Calculated properties

Ti3S5Se (Cm) by DFT-LDA => DOS near EF (about ±0.2 eV) 0.207 states/eV per atom
LaIrSn3 (I4mm) by DFT (PBEsol) (remark: without LO-TO splitting) => maximum zone-center phonon frequency (no LO-TO splitting) 222 cm^-1